Simulation summary

compound & case & functional & remark & log₁₀ of the net reaction rate per surface site (s⁻¹) at 150 °C, side reactions ignored & log₁₀ of the net reaction rate per surface site (s⁻¹) at 250 °C, side reactions ignored & log₁₀ of the net reaction rate per surface site (s⁻¹) at 350 °C, side reactions ignored \\
\hline
amorphous SiO2 with 4.1×10¹⁴ OH/cm² & reaction [C2H3O2]* + Ru(EtCp)(dmpd) → dmpd* + [C2H3O2]Ru(EtCp) (Ru(EtCp)(dmpd) = (2,4-dimethylpentadienyl)(ethylcyclopentadienyl)ruthenium) at a full inhibitor layer of acetic acid (bound by AcOH + OH* → C2H3O2* + H2O; 3.4 per nm²), less one molecule per cell,, 1.45 nm² supercell, gas pressure 10 Pa & transition-state theory on ωB97M-V//r2SCAN+rVV10 & not checked against measurements; a higher saddle may lie on the way; from a constrained structure, not a true saddle; one patch of a glass that a learned potential made; the slab has a lower form; with estimated vibrations & -42.8 & -34.9 & -29.5 \\